[DFT (LDA)] Cu2V3Ta [P-1]: near-Fermi-level density of states (DOS, window half-width ≈ 0.4 eV) = 0.913 states/eV per atom